Calculated properties

Q: What does ωB97X-D3(BJ) give for the transition structure for Co(CH2CHCH2)(C2H5)I(CO)2 formation from Co(CH2CHCH2)(CO)2 and CH3CH2I by gas-phase oxidative addition (singlet-state reaction)?
A: The C-I distance (breaking bond) is 2.50 Å, the C-I Mayer bond order (breaking bond) is 0.62, the Co-C distance (forming bond) is 2.55 Å, the Co-C Mayer bond order (forming bond) is 0.33, the Co-I distance (forming bond) is 2.58 Å and the Co-I Mayer bond order (forming bond) is 0.59.

Task: estimate the ωB97X-D3(BJ) result for the transition structure for Mo(C2H5)(C6H6)I(CO)2 formation from Mo(C6H6)(CO)2 and CH3CH2I by gas-phase oxidative addition (singlet-state reaction).
Answer: C-I distance (breaking bond) 2.51 Å, C-I Mayer bond order (breaking bond) 0.59, Mo-C distance (forming bond) 2.82 Å, Mo-C Mayer bond order (forming bond) 0.30, Mo-I distance (forming bond) 2.80 Å and Mo-I Mayer bond order (forming bond) 0.62